Calculated properties

With r2SCAN, we obtain for B migration by the interstitial mechanism in Ni2Al3 (P-3m1) (at rest B takes a site of Ni and pushes that atom out, at the highest saddle for diffusion within the (001) plane, B next to 3 Ni and 3 Al, host Al displaced off the lattice sites) a shortest B-Ni distance of 1.94 Å, a shortest B-Al distance of 2.07 Å, a distance of B from the nearest ideal Al site (a vacated one) of 1.23 Å and a length of B's hop of 2.18 Å.